Simulation summary

compound & symmetry & case & functional & remark & result \\
\hline
ScNiSb & No. 216 & on the lattice of LuNiSb & PBE & - & mean distance to the nearest neighbour 2.719 Å; mean distance from the Sc site to its 4 nearest neighbours 2.719 Å \\
NaBiF₂Br₂ & No. 99 & on the lattice of NaBiF2Cl2 & PBE & - & mean distance to the nearest neighbour 2.599 Å; mean distance from the Br site to its 13 nearest neighbours 3.205 Å \\
ordered Ba₀.₅Sr₀.₅ZrO₃ & No. 99 & on the lattice of BaSrTi2O6 & PBE & - & mean distance to the nearest neighbour 2.138 Å; mean distance from the Zr site to its first shell of neighbours 1.998 Å \\
Zn4Se3O & P-43m & on the lattice of Zn4S3O & PBE & - & mean distance to the nearest neighbour 2.142 Å; mean distance from the Se site to its 4 nearest neighbours 2.371 Å \\
ordered InSb₀.₂₅As₀.₅P₀.₂₅ & No. 111 & -3% biaxial strain in the (110) plane, other dimensions held & PBEsol & - & mean distance to the nearest neighbour 2.569 Å; shortest distance from As to its first shell of neighbours 2.593 Å; longest distance from As to its first shell of neighbours 2.605 Å \\
YGaAl2N4 & C2/m & +1% uniaxial strain along [100], other dimensions held & r2SCAN & - & mean distance to the nearest neighbour 2.056 Å; shortest distance from Al to its first shell of neighbours 1.975 Å; longest distance from Al to its first shell of neighbours 2.254 Å \\
C15 TaV₂ & No. 227 & +2% uniaxial strain along [001], other dimensions held & r2SCAN & - & mean distance to the nearest neighbour 2.657 Å; shortest distance from Ta to its first shell of neighbours 2.949 Å; longest distance from Ta to its first shell of neighbours 3.095 Å \\
SnWO₅ & No. 107 & on the lattice of TiWO5 & r2SCAN & - & mean distance to the nearest neighbour 1.825 Å; mean distance from the Sn site to its 5 nearest neighbours 1.926 Å \\
K2Te & Fm-3m & +2.25% shear strain between [001] and [110] & LDA & - & mean distance to the nearest neighbour 3.402 Å; shortest distance from K to its first shell of neighbours 3.402 Å; longest distance from K to its first shell of neighbours 3.439 Å \\
Pb2Si2CGe3 & Pm & on the lattice of Sn2Si2CGe3 & r2SCAN & - & mean distance to the nearest neighbour 2.212 Å; mean distance from the Pb site to its first shell of neighbours 2.329 Å \\
PtIr₃ & No. 10 & on the lattice of PtNi3 & PBE & - & mean distance to the nearest neighbour 2.523 Å; mean distance from the Ir site to its first shell of neighbours 2.669 Å \\
PbZr2CGe2 & I-4m2 & on the lattice of SnZr2CGe2 & PBEsol & - & mean distance to the nearest neighbour 2.415 Å; mean distance from the Pb site to its 4 nearest neighbours 2.669 Å \\
In6Sb5N & P31m & -3.6% biaxial strain in the (0001) plane, other dimensions held & r2SCAN & - & mean distance to the nearest neighbour 2.498 Å; shortest distance from N to its first shell of neighbours 2.154 Å; longest distance from N to its first shell of neighbours 2.179 Å \\
ZrSSe & No. 12 & on the lattice of SnSSe & r2SCAN+D3(BJ) & - & mean distance to the nearest neighbour 2.608 Å; mean distance from the Zr site to its 6 nearest neighbours 2.631 Å \\
Cs₂YAgF₆ & No. 225 & +4.5% biaxial strain in the (110) plane, other dimensions held & PBE & - & mean distance to the nearest neighbour 2.470 Å; shortest distance from Ag to its first shell of neighbours 2.593 Å; longest distance from Ag to its first shell of neighbours 2.703 Å \\
TiHf & Pmm2 & +2% uniaxial strain along [100], other dimensions held & PBEsol & - & mean distance to the nearest neighbour 2.809 Å; shortest distance from Hf to its first shell of neighbours 2.743 Å; longest distance from Hf to its first shell of neighbours 3.216 Å \\
Ga₂S₂Se & No. 164 & at 4 GPa & PBE+D3(BJ) & doubtful & mean distance to the nearest neighbour 2.308 Å; shortest distance from Se to its first shell of neighbours 2.292 Å; longest distance from Se to its first shell of neighbours 2.292 Å \\
Hf₂TiSe₆ & - & sheet, +2% uniaxial strain in its plane, at right angles to a shortest lattice vector, other dimensions held & PBEsol & - & mean distance to the nearest neighbour 2.587 Å; height between the outermost atoms 3.095 Å; shortest distance from Se to its first shell of neighbours 2.564 Å; longest distance from Se to its first shell of neighbours 2.655 Å \\
titanium disulphide & No. 164 & +1.5% biaxial strain in the (0001) plane, other dimensions held & PBE+D3(BJ) & - & mean distance to the nearest neighbour 2.420 Å; shortest distance from S to its first shell of neighbours 2.420 Å; longest distance from S to its first shell of neighbours 2.420 Å \\
BaSrHf2O6 & Fm-3m & +1.6% biaxial strain in the (110) plane, other dimensions held & PBEsol & - & mean distance to the nearest neighbour 2.251 Å; shortest distance from O to its first shell of neighbours 2.080 Å; longest distance from O to its first shell of neighbours 2.096 Å \\
MnAs & P63/mmc & on the lattice of MnSb & PBE & - & mean distance to the nearest neighbour 2.736 Å; mean distance from the As site to its 6 nearest neighbours 2.736 Å \\
BePbAs2 & R3m & on the lattice of BeSnAs2 & PBEsol & - & mean distance to the nearest neighbour 2.353 Å; mean distance from the Pb site to its 4 nearest neighbours 2.652 Å \\
γ-Ge3N4 & Fd-3m & +2% biaxial strain in the (111) plane, other dimensions held & LDA & - & mean distance to the nearest neighbour 1.940 Å; shortest distance from Ge to its first shell of neighbours 1.899 Å; longest distance from Ge to its first shell of neighbours 2.008 Å \\
ordered NiGe₀.₂₅Si₀.₇₅ & No. 146 & -2.25% biaxial strain in the (10-10) plane, other dimensions held & PBE & - & mean distance to the nearest neighbour 2.356 Å; shortest distance from Ni to its first shell of neighbours 2.331 Å; longest distance from Ni to its first shell of neighbours 2.851 Å \\